Simulation summary

According to r²SCAN, a FeB-type LaSi(010) slab (Pnma) (8.0 Å thick film) (remark: doubtful: it includes the strain energy of another functional's geometry) has a surface formation energy of 0.87 J/m^2. At the MACE-MPA-0 (machine-learned potential) level, the (100) surface of MoSi2-type FeAl2 (I4/mmm) (5.9 Å film) shows a surface formation energy of 1.97 J/m^2. At the MEAM (force field) level, an α-Ti(0001) slab (13.7 Å thick film) shows a surface formation energy of 2.14 J/m^2. When Ti (P63/mmc) is measured, the mean surface energy is 1.7 J/m². At the GGA-PBEsol level, a HfSiO(100) slab (P4/nmm) (6.5 Å thick film) shows a surface formation energy of 1.21 J/m^2. At the GGA-PBEsol level, a face-centered cubic Rh(311) slab (6.8 Å thick film) shows a surface formation energy of 2.88 J/m^2. At the PET-OMat-S (machine-learned potential) level, a MnCoAs(100) slab (Pmm2) (8.8 Å thick film) shows a surface formation energy of 1.14 J/m^2. At the WC level, a rocksalt KCl(001) slab (Fm3̄m) (12.5 Å thick film) (remark: doubtful: it includes the strain energy of another functional's geometry) shows a surface formation energy of 0.11 J/m^2. In experiments on it, the surface energy is 0.11 J/m² (single crystal, (001) face, 298 K, in air, cleavage). According to GGA-PBEsol, an Ir₂Se₃(010) slab (Pbcn) (9.5 Å thick film) has a surface formation energy of 1.26 J/m^2. According to MACE-MPA-0 (machine-learned potential), a bcc Ta(110) slab (11.6 Å thick film) has a surface formation energy of 2.21 J/m^2. Experiment gives Ta (Im-3m) a mean surface energy of 2.5 J/m² (solid-vapor, at the melting point). At the r²SCAN level, a Hf₂TaC₃(010) slab (Immm) (9.1 Å thick film) shows a surface formation energy of 1.78 J/m^2. At the GGA-PBE level, a GeSiC(112̄0) slab (P3m1) (6.6 Å thick film) (remark: doubtful: it includes the strain energy of another functional's geometry) shows a surface formation energy of 0.97 J/m^2. At the SCAN level, a NaCl-type CsCl(110) slab (22.5 Å thick film) (remark: doubtful: it includes the strain energy of another functional's geometry) shows a surface formation energy of 0.22 J/m^2.